Computed values

When La₂Ir₄ZnGa₃ (P-4m2) is calculated with r2SCAN meta-GGA, the La 5d PDOS at E_F (states/eV/La atom) is 0.43, the La 4f PDOS at E_F (states/eV/La atom) is 0.054, the Ir 5d PDOS at E_F (states/eV/Ir atom) is 0.34, the Zn 3d PDOS at E_F (states/eV/Zn atom) is 0.011, the Ga 4s PDOS at E_F (states/eV/Ga atom) is 0.058 and the Ga 4p PDOS at E_F (states/eV/Ga atom) is 0.32.

We ran r2SCAN meta-GGA on Mg₃Pd₂PtZn₃ (P-62m) and found that its enthalpy of formation is -0.50 eV/atom.

When Ti5MnIr6 (Immm) is calculated with r2SCAN meta-GGA, the density of states at the Fermi energy including spin-orbit interaction is 0.57 per eV per atom and the cohesive energy E_c including the spin-orbit interaction is 6.29 eV/atom.

We ran r2SCAN+rVV10 on Sr₃Ca₂Sb₃ (P6₃/mcm) and found that its mean Bader basin volume V_Bader of Sr is 23.2 Å³, its mean Bader basin volume V_Bader of Ca is 16.0 Å³ and its mean Bader basin volume V_Bader of Sb is 53.0 Å³.

We ran r2SCAN meta-GGA on Sr₂PrSbO₆ (P2₁/c) and found that its m_h* along b is 3.9 m_e, its hole effective mass m_h* at 16° from the (001) normal is 4.0 m_e and its hole effective mass at 16° from the a axis is 5.4 m_e.

We ran r2SCAN meta-GGA on NiRh₂Pt (P4/mmm) and found that its J_s is 0.49 T and its spin polarization at E_F is -37 %.

We ran r2SCAN+SOC on Y₁₂Co₆Zn (Im-3) and found that its m_L(Y) with spins along the a direction is -0.004 μ_B and its m_L(Co) with spins along the a direction is 0.045 μ_B.

When BaSnP2Se8 (P-3) is calculated with r2SCAN+SOC, the r2SCAN-calculated gap including spin-orbit effects is 0.29 eV.

When MgAu₂ZnGa (P3m1) is calculated with r2SCAN meta-GGA, the shear elastic modulus is 31.8 GPa, the modulus of elasticity is 85.9 GPa, the Poisson's ratio σ is 0.35, the density ρ is 10.1 g cm⁻³, the bulk modulus of elasticity is 92.9 GPa and the elastic anisotropy index Aᵁ is 1.2.

When RbIO₂Cl₂ (Cmcm) is calculated with r2SCAN+rVV10, the hole eff. mass (a direction) is 4.2 m_e, the m_h* along b is 4.5 m_e and the hole effective mass along the c axis is 13 m_e.

We ran r2SCAN+U on Sc₂GaVO₆ (R3) and found that its bulk-to-shear modulus ratio is 5.10, its longitudinal sound velocity v_L is 7.25 km/s, its shear wave velocity is 2.86 km/s, its v_m is 3.24 km/s, its Debye temperature T_D is 437 K and its glass limit of κ_lat is 1.5 W m-1 K-1.

When rock-salt RbF (Fm-3m) is calculated with r2SCAN meta-GGA, the incompressibility is 30 GPa. Measurements on it find a bulk modulus of 27.3 GPa (cubic, single crystal, 295 K, from single-crystal elastic constants).

We ran r2SCAN+rVV10 on PrNdO2Br2 (P4mm) and found that its ab-plane hole mass is 1.6 m_e and its hole effective mass along the c axis is 1.3 m_e.

When TbMo₆Se₈ Chevrel phase is calculated with r2SCAN meta-GGA, the V/N is 20.6 Å3/atom.

We ran r2SCAN meta-GGA on Sc3Cu2Cd (P4/mmm) and found that its V/N is 18.6 Å3/atom.

We ran r2SCAN meta-GGA on SrCa4Al5Sn (P-6m2) and found that its interband ε_2 averaged over 800–2500 nm is 29.